According to r2SCAN+rVV10 and HSE06, MnGaAlSe4 (I-4) has a highest longitudinal piezoelectric constant e of 0.12 C/m², a longitudinal piezoelectric d constant maximised over direction of 2.1 pC/N, a max. shear d coefficient of 6.1 pC/N, a hydrostatic piezoelectric strain coefficient (magnitude) of 0.0 pC/N, a maximum longitudinal piezoelectric voltage coefficient of 28.9 mV m/N and a highest electromechanical coupling constant K² (thickness mode) of 0.2 %.
According to DFT (r2SCAN), Mg2GaSbO6 (R3) has a highest longitudinal piezoelectric constant e of 0.55 C/m², a longitudinal piezoelectric d constant maximised over direction of 3.1 pC/N, a max. shear d coefficient of 6.2 pC/N, a hydrostatic piezoelectric strain coefficient (magnitude) of 0.9 pC/N, a maximum longitudinal piezoelectric voltage coefficient of 30.9 mV m/N and a highest electromechanical coupling constant K² (thickness mode) of 1.0 %.
According to r2SCAN+rVV10 and r2SCAN, Cu2GaAlTe4 (I-4) has a highest longitudinal piezoelectric constant e of 0.07 C/m², a longitudinal piezoelectric d constant maximised over direction of 1.0 pC/N, a max. shear d coefficient of 1.8 pC/N, a hydrostatic piezoelectric strain coefficient (magnitude) of 0.0 pC/N, a maximum longitudinal piezoelectric voltage coefficient of 9.3 mV m/N and a highest electromechanical coupling constant K² (thickness mode) of 0.0 %.
At the r2SCAN+U and HSE06 level, La3MoO7 (P2_12_12_1) shows a highest longitudinal piezoelectric constant e of 0.02 C/m², a longitudinal piezoelectric d constant maximised over direction of 0.3 pC/N, a max. shear d coefficient of 3.5 pC/N, a hydrostatic piezoelectric strain coefficient (magnitude) of 0.0 pC/N, a maximum longitudinal piezoelectric voltage coefficient of 1.1 mV m/N and a highest electromechanical coupling constant K² (thickness mode) of 0.0 %.
At the DFT (r2SCAN) level, CuGe2P3 (Cc) shows a highest longitudinal piezoelectric constant e of 0.32 C/m², a longitudinal piezoelectric d constant maximised over direction of 2.0 pC/N, a max. shear d coefficient of 3.0 pC/N, a hydrostatic piezoelectric strain coefficient (magnitude) of 0.7 pC/N, a maximum longitudinal piezoelectric voltage coefficient of 12.2 mV m/N and a highest electromechanical coupling constant K² (thickness mode) of 0.3 %.
At the DFT (r2SCAN) level, Ba2WMoO8 (I-4) shows a highest longitudinal piezoelectric constant e of 0.01 C/m², a longitudinal piezoelectric d constant maximised over direction of 0.2 pC/N, a max. shear d coefficient of 0.5 pC/N, a hydrostatic piezoelectric strain coefficient (magnitude) of 0.0 pC/N, a maximum longitudinal piezoelectric voltage coefficient of 2.2 mV m/N and a highest electromechanical coupling constant K² (thickness mode) of 0.0 %.
According to DFT (r2SCAN), FeSeS (Pmn2_1) has a highest longitudinal piezoelectric constant e of 0.21 C/m², a longitudinal piezoelectric d constant maximised over direction of 0.7 pC/N, a max. shear d coefficient of 1.0 pC/N, a hydrostatic piezoelectric strain coefficient (magnitude) of 1.3 pC/N, a maximum longitudinal piezoelectric voltage coefficient of 4.0 mV m/N and a highest electromechanical coupling constant K² (thickness mode) of 0.1 %.
According to DFT (r2SCAN), Dy2Be2GeO7 (P-42_1m) has a highest longitudinal piezoelectric constant e of 0.28 C/m², a longitudinal piezoelectric d constant maximised over direction of 1.6 pC/N, a max. shear d coefficient of 3.3 pC/N, a hydrostatic piezoelectric strain coefficient (magnitude) of 0.0 pC/N, a maximum longitudinal piezoelectric voltage coefficient of 15.4 mV m/N and a highest electromechanical coupling constant K² (thickness mode) of 0.3 %.
At the DFT (r2SCAN) level, Bi4V2O11 (Cm) shows a highest longitudinal piezoelectric constant e of 2.96 C/m², a longitudinal piezoelectric d constant maximised over direction of 48.6 pC/N, a max. shear d coefficient of 43.0 pC/N, a hydrostatic piezoelectric strain coefficient (magnitude) of 48.9 pC/N, a maximum longitudinal piezoelectric voltage coefficient of 119 mV m/N and a highest electromechanical coupling constant K² (thickness mode) of 35.0 %.
According to r2SCAN and HSE06, γ-MnS (P63mc) has a highest longitudinal piezoelectric constant e of 0.27 C/m², a longitudinal piezoelectric d constant maximised over direction of 6.0 pC/N, a max. shear d coefficient of 8.8 pC/N, a hydrostatic piezoelectric strain coefficient (magnitude) of 1.0 pC/N, a maximum longitudinal piezoelectric voltage coefficient of 82.4 mV m/N and a highest electromechanical coupling constant K² (thickness mode) of 1.1 %.
According to r2SCAN+rVV10 and r2SCAN, AgMg2AlSe4 (I-42m) has a highest longitudinal piezoelectric constant e of 0.25 C/m², a longitudinal piezoelectric d constant maximised over direction of 5.1 pC/N, a max. shear d coefficient of 9.9 pC/N, a hydrostatic piezoelectric strain coefficient (magnitude) of 0.0 pC/N, a maximum longitudinal piezoelectric voltage coefficient of 76.8 mV m/N and a highest electromechanical coupling constant K² (thickness mode) of 1.1 %.
At the r2SCAN+rVV10 and r2SCAN level, ordered MgTe0.8S0.2 (I-4m2) shows a highest longitudinal piezoelectric constant e of 0.22 C/m², a longitudinal piezoelectric d constant maximised over direction of 5.6 pC/N, a max. shear d coefficient of 10.7 pC/N, a hydrostatic piezoelectric strain coefficient (magnitude) of 0.0 pC/N, a maximum longitudinal piezoelectric voltage coefficient of 85.3 mV m/N and a highest electromechanical coupling constant K² (thickness mode) of 1.1 %.
At the DFT (r2SCAN) level, DyAgSe2 (P2_12_12_1) shows a highest longitudinal piezoelectric constant e of 0.04 C/m², a longitudinal piezoelectric d constant maximised over direction of 0.8 pC/N, a max. shear d coefficient of 4.9 pC/N, a hydrostatic piezoelectric strain coefficient (magnitude) of 0.0 pC/N, a maximum longitudinal piezoelectric voltage coefficient of 5.7 mV m/N and a highest electromechanical coupling constant K² (thickness mode) of 0.0 %.
At the DFT (r2SCAN) level, CaZnOS (Cmc2_1) shows a highest longitudinal piezoelectric constant e of 0.31 C/m², a longitudinal piezoelectric d constant maximised over direction of 4.3 pC/N, a max. shear d coefficient of 9.1 pC/N, a hydrostatic piezoelectric strain coefficient (magnitude) of 0.6 pC/N, a maximum longitudinal piezoelectric voltage coefficient of 51.0 mV m/N and a highest electromechanical coupling constant K² (thickness mode) of 0.9 %.
According to DFT (r2SCAN), SrSi7N10 (Pc) has a highest longitudinal piezoelectric constant e of 1.20 C/m², a longitudinal piezoelectric d constant maximised over direction of 4.0 pC/N, a max. shear d coefficient of 4.2 pC/N, a hydrostatic piezoelectric strain coefficient (magnitude) of 4.9 pC/N, a maximum longitudinal piezoelectric voltage coefficient of 17.8 mV m/N and a highest electromechanical coupling constant K² (thickness mode) of 2.2 %.
At the DFT (r2SCAN) level, BiAl(BO3)2 (C2) shows a highest longitudinal piezoelectric constant e of 1.22 C/m², a highest electromechanical coupling constant K² (thickness mode) of 26.1 %, a maximum thickness-shear electromechanical coupling coefficient k² of 26.4 %, a maximum effective transverse piezoelectric coefficient e31,f of 0.96 C/m² and a maximum piezoelectric energy-harvesting figure of merit (FOM) of 13.0 GPa.
At the DFT (r2SCAN) level, Na2Zn2Si2O7 (Ama2) shows a highest longitudinal piezoelectric constant e of 0.55 C/m², a longitudinal piezoelectric d constant maximised over direction of 5.5 pC/N, a max. shear d coefficient of 13.1 pC/N, a hydrostatic piezoelectric strain coefficient (magnitude) of 0.5 pC/N, a maximum longitudinal piezoelectric voltage coefficient of 78.6 mV m/N and a highest electromechanical coupling constant K² (thickness mode) of 3.3 %.
At the r2SCAN+rVV10 and r2SCAN level, ordered Hg0.5Zn0.5Se (Pmn2_1) shows a highest longitudinal piezoelectric constant e of 0.32 C/m², a longitudinal piezoelectric d constant maximised over direction of 5.7 pC/N, a max. shear d coefficient of 10.6 pC/N, a hydrostatic piezoelectric strain coefficient (magnitude) of 0.2 pC/N, a maximum longitudinal piezoelectric voltage coefficient of 41.9 mV m/N and a highest electromechanical coupling constant K² (thickness mode) of 0.8 %.
According to DFT (r2SCAN), HgBeS2 (Pna2_1) has a highest longitudinal piezoelectric constant e of 0.30 C/m², a longitudinal piezoelectric d constant maximised over direction of 3.6 pC/N, a max. shear d coefficient of 8.1 pC/N, a hydrostatic piezoelectric strain coefficient (magnitude) of 1.0 pC/N, a maximum longitudinal piezoelectric voltage coefficient of 31.1 mV m/N and a highest electromechanical coupling constant K² (thickness mode) of 0.5 %.
According to r2SCAN+U and HSE06, CrP2O7 (P2_1) has a highest longitudinal piezoelectric constant e of 0.38 C/m², a longitudinal piezoelectric d constant maximised over direction of 3.2 pC/N, a max. shear d coefficient of 7.6 pC/N, a hydrostatic piezoelectric strain coefficient (magnitude) of 2.4 pC/N, a maximum longitudinal piezoelectric voltage coefficient of 49.4 mV m/N and a highest electromechanical coupling constant K² (thickness mode) of 1.3 %.
According to r2SCAN+U and HSE06, CrSnSbO6 (P4_2nm) has a highest longitudinal piezoelectric constant e of 0.04 C/m², a longitudinal piezoelectric d constant maximised over direction of 0.2 pC/N, a max. shear d coefficient of 0.3 pC/N, a hydrostatic piezoelectric strain coefficient (magnitude) of 0.1 pC/N, a maximum longitudinal piezoelectric voltage coefficient of 2.1 mV m/N and a highest electromechanical coupling constant K² (thickness mode) of 0.0 %.
According to DFT (r2SCAN), Ba2In2O5 (Ima2) has a highest longitudinal piezoelectric constant e of 0.41 C/m², a longitudinal piezoelectric d constant maximised over direction of 5.1 pC/N, a max. shear d coefficient of 10.8 pC/N, a hydrostatic piezoelectric strain coefficient (magnitude) of 0.5 pC/N, a maximum longitudinal piezoelectric voltage coefficient of 37.6 mV m/N and a highest electromechanical coupling constant K² (thickness mode) of 0.8 %.
At the DFT (r2SCAN) level, Cu2HgSiSe3S (Cm) shows a highest longitudinal piezoelectric constant e of 0.43 C/m², a longitudinal piezoelectric d constant maximised over direction of 5.9 pC/N, a max. shear d coefficient of 14.5 pC/N, a hydrostatic piezoelectric strain coefficient (magnitude) of 2.0 pC/N, a maximum longitudinal piezoelectric voltage coefficient of 40.9 mV m/N and a highest electromechanical coupling constant K² (thickness mode) of 1.2 %.
At the r2SCAN+U and HSE06 level, Mn2TiSnO6 (R3) shows a highest longitudinal piezoelectric constant e of 1.55 C/m², a longitudinal piezoelectric d constant maximised over direction of 7.2 pC/N, a max. shear d coefficient of 9.2 pC/N, a hydrostatic piezoelectric strain coefficient (magnitude) of 5.0 pC/N, a maximum longitudinal piezoelectric voltage coefficient of 29.6 mV m/N and a highest electromechanical coupling constant K² (thickness mode) of 3.9 %.